MgGeSb2 in I-42d, Ge vacancy
functional: HSE06
remark: further charges may be stable
ε(0/-2) − Ev: 0.76 eV
Ec − ε(0/-2): 0.24 eV